Computed values

[DFT (PBEsol)] bare molybdenum (110) substrate, band of the bend of NH bonded to two Mo and N (the higher in wavenumber of 2 such; one mode per cell) at the reacting site after the step N2H4 → NHNH2* + H* (N2H4 dissociates at a bond to H), computational cell 1.1 nm² in area (remark: such values missed their lab check in r2SCAN+rVV10; the product may have lower forms): ω_harm = 1280 cm-1